First-principles data

Task: estimate the rev-vdW-DF2 result for atomic nitrogen adsorbed on the silicon-terminated (011) surface of IrSi (axes b < a < c, 1.3 N atoms/nm², most stable site).
Answer: height of N relative to the top atomic plane of the clean surface 0.60 Å, nearest-neighbor N–Si distance 1.76 Å, nearest-neighbor N–Ir distance 2.02 Å and Bader charge of the nitrogen atom -1.24 e

Task: estimate the LAK on r2SCAN geometries result for an In atom (neighbours O at 2.08, 2.12, 2.18, 2.30, 2.31 and 2.36 Å; nearest metal Ga at 3.01 Å; 2.6 Å from the defect) at interstitial H (charge +1; as a hydroxyl; nearest metals In at 2.6 Å, In at 2.8 Å, Ga at 2.8 Å, In at 2.9 Å and Ga at 3.1 Å) in amorphous In-Ga-Zn oxide (In:Ga:Zn = 2:1:1) (remark: such values missed their lab check, which had only other elements; a learned potential made the glass).
Answer: ¹¹⁵In nuclear quadrupole coupling constant (C_Q) 163 MHz and asymmetry ηQ of the quadrupole coupling tensor 0.40

Task: estimate the RPBE//r2SCAN+rVV10 result for the reaction 1/2 F2(g) → F(surface) on Cu(111) + 13.7 F/nm² (adsorbed on the bare surface) (0.66 nm² surface cell) (remark: r2SCAN+rVV10 missed its lab check; a rebuilt layer, which a real surface needn't reach).
Answer: mean differential reaction energy over the range from zero to this coverage -2.28 eV and mean ΔE_rxn from 9.1 nm⁻² up to this coverage -2.15 eV

Q: What does HSE06 on r2SCAN geometries give for an O atom (neighbours Ga at 2.00 Å (which has 4 O), Ga at 2.01 Å (5 O), In at 2.18 Å (4 O), In at 2.24 Å (4 O); 3.16 Å from the defect) at an O vacancy (charge +1; the missing O was bonded to 2 In and 2 Zn; nearest metals In at 2.2 Å, Zn at 2.4 Å, In at 2.5 Å, Zn at 2.6 Å and Ga at 3.7 Å) in amorphous InGaZnO4 of low density (5.24 g/cm³) (remark: a learned potential made the glass; this form is never the stable one in HSE06)?
A: The spin-up minus spin-down s-electron count in the atomic PAW sphere is 0.016 electrons and the p contribution to the atom's net spin in its projector augmented-wave (PAW) sphere is 0.110 electrons.

Q: What does harmonic transition-state theory on r2SCAN+rVV10//rev-vdW-DF2 give for the reaction cyclo[C(CH3)(O)CHCHCHCH]* → (MeCp)* + O* on Rh(211) (remark: the same calculation in rev-vdW-DF2 missed its lab check on barriers; the slab's lower magnetic state isn't used)?
A: The log10(kf/s⁻¹) at 200 °C is 8.8, the log10(kf/s⁻¹) at 300 °C is 9.6, the log10(kf/s⁻¹) at 400 °C is 10.1 and the common logarithm of the rate constant of the back reaction in s⁻¹ per site, at 300 °C and unit coverages is 0.4.

Q: What does r2SCAN+rVV10 give for the band of the antisymmetric Si-C stretch of CH3 bonded to Si (mixed with the rock of CH3 bonded to Si; one mode per cell) at the reacting site after the step SiMe3(NMe2) → SiMe3* + NMe2* on bare AlN(10-10) (0.9 nm² cell) (remark: the product may have lower forms)?
A: The mean length of the bonds involved in the stretch is 1.867 Å, the bond-parallel Cartesian force constant k∥ between the two bonded atoms is 14.6 eV/Å² and the share of the assigned vibration in the band is 48 %.

Q: What does r2SCAN with HSE06 band edges give for a Zn atom occupying a Ga lattice site (Zn(Ga)) in CuAu-ordered Ga₀.₅Al₀.₅As (alloy with ordered site occupancies, growth conditions best suited to forming the defect, μ_Zn − μ_Zn(elemental) = -0.22 eV, μ_Ga − μ_Ga(elemental) = -0.68 eV) (remark: not checked against measurements)?
A: The formation energy in the -1 charge state with the Fermi level at the valence band maximum is 0.80 eV and the E_form (EF at midgap) is -0.12 eV.

Q: What does optB88-vdW//rev-vdW-DF2 give for the surface step Rh(CH₂CHCH₂)₃* + H* → Rh(CH₂CHCH₂)₂* + CH₃CHCH₂* on the Al/Rh-terminated (110) face of RhAl (remark: this method puts whole depositions too far uphill)?
A: The ΔrE for separately adsorbed species is -2.22 eV.

Task: estimate the rev-vdW-DF2//r2SCAN+rVV10 result for the reaction Si-H* + MoOF4 → Si-F* + MoHOF3 on Si(100)-(2×1), with one H on each dimer atom (1.18 nm² cell) (remark: r2SCAN+rVV10 missed its lab check on barriers).
Answer: TS energy relative to separated reactants 0.41 eV

Task: estimate the optB88-vdW//rev-vdW-DF2 result for *CH₃C(CH₂)OH → *CH₃C(CH)OH + *H over Ir(111) (remark: the same calculation in rev-vdW-DF2 missed its lab check).
Answer: forward barrier Ea,fwd, referenced to the adsorbed reactant 0.64 eV and TS energy vs. gas-phase reactant -0.89 eV

Q: What does r2SCAN+rVV10 give for single W atom on freestanding pristine monolayer HfSe₂ in the 1T phase (at its adsorption site)?
A: The W Bader charge is 0.44 e, the Hirshfeld magnetic moment of W is 0.00 μB, the net magnetic moment (spin) is 0 μB, the nearest-neighbor W–Se distance is 2.42 Å and the nearest-neighbor W–Hf distance is 2.89 Å.

Q: What does rev-vdW-DF2//r2SCAN+rVV10 give for the reaction O(surface) + 2 HCl(g) → 2 Cl(surface) + H2O(g) on initially bare wurtzite ZnO(101̄0) with 3.0 O/nm² each replaced by 2 Cl (1.34 nm² surface cell) (remark: not checked against measurements; a rebuilt layer, which a real surface needn't reach)?
A: The mean differential reaction energy over the range from zero to this coverage is -2.32 eV and the mean ΔE_rxn from 1.5 nm⁻² up to this coverage is -2.42 eV.